DFT results

Calculations on a missing vanadium atom in brannerite cadmium metavanadate (at the chemical potential limit most favorable to the defect) with r2SCAN with HSE06 band edges yield a formation energy in the +1 charge state with the Fermi level at the valence band maximum of 4.87 eV, a formation energy in the 0 charge state with the Fermi level at the valence band maximum of 5.75 eV, a formation energy in the -1 charge state with the Fermi level at the valence band maximum of 7.07 eV, a formation energy in the -2 charge state with the Fermi level at the valence band maximum of 9.52 eV, a formation energy in the -4 charge state with the Fermi level at the valence band maximum of 15.78 eV and a formation energy in the -5 charge state with the Fermi level at the valence band maximum of 18.35 eV.

With r2SCAN+rVV10 with HSE06 band edges, we obtain for a substitutional erbium impurity at the tungsten site in WMoS4 [#187] (at the chemical potential limit most favorable to the defect) (remark: further charges may be stable) a formation energy in the 0 charge state with the Fermi level at the valence band maximum of 4.15 eV and a formation energy in the -1 charge state with the Fermi level at the valence band maximum of 4.24 eV.

With r2SCAN+rVV10 with HSE06 band edges, we obtain for a substitutional vanadium impurity at the indium site in InAs (indium monoarsenide) (at the chemical potential limit most favorable to the defect) a formation energy in the +2 charge state with the Fermi level at the valence band maximum of 1.86 eV, a formation energy in the 0 charge state with the Fermi level at the valence band maximum of 1.24 eV and a formation energy in the -1 charge state with the Fermi level at the valence band maximum of 2.30 eV.

With r2SCAN with HSE06 band edges, we obtain for a substitutional nitrogen impurity at the oxygen site in Sr6YRh(BO3)6 [#148] (Wyckoff site 18f, x = 0.04, y = 0.16, z = 0.39, optimal growth conditions for forming this defect) a formation energy in the +1 charge state with the Fermi level at the valence band maximum of 2.44 eV, a formation energy in the 0 charge state with the Fermi level at the valence band maximum of 3.30 eV and a formation energy in the -1 charge state with the Fermi level at the valence band maximum of 5.76 eV.